DFT results

the reaction Rh(MeCp)(chd)* + O* → Rh(chd)* + cyclo[C(CH3)(O)CHCHCHCH]* on Rh(111), chd: 1,3-cyclohexadiene
functional: r2SCAN+rVV10//rev-vdW-DF2
remark: this method puts whole depositions too far uphill; the slab's lower magnetic state isn't used
ΔE_rxn (species adsorbed separately): -1.21 eV

β-Si₃N₄(0001) slab terminated by 6.0 NH₂ and 6.0 NH per square nanometer of surface, N atom (in C6H19HfN4; bonded to H, N and Hf; accepting an H bond from N) of the adsorbed product of the step N-Hf(NEtMe)3* + N2H4 → N-Hf(NEtMe)2(NHNH2)* + HNEtMe (earlier: Hf(NEtMe)4 binds at N-H and loses NEtMe as HNEtMe), coverage 0.67 per nm²
functional: HSE06 ΔSCF on r2SCAN+rVV10 geometries
remark: not checked against measurements; the product may have lower forms
N 1s XPS chemical shift referenced to the N atom bonded to N and 2 H in the free N₂H₄ molecule: -3.88 eV